Computed values

N on O's site near the interface of amorphous Al2O3 on β-Ga2O3(-201), at a depth of 3.3 Å inside the β-Ga2O3, measured from interface 1; HISS (remark: one site in one model; includes a wider rearrangement of the stack; an unsure charge correction; the same calculation in HSE06 missed its lab check); transition level above valence band of β-Ga2O3 (+5/+2) 1.46 eV
interstitial H defect near the a-SiO2/β-Ga2O3 interface with (010) orientation, 5.3 Å into the β-Ga2O3 from interface 2, bonded to 1 O at charge +1, bonded to 1 O at charge -1; TASK (remark: one site in one model; the H stays a proton, with its electrons on the stack's own atoms; the same calculation in HSE06 missed its lab check); transition level above valence band of β-Ga2O3 (+1/-1) 3.63 eV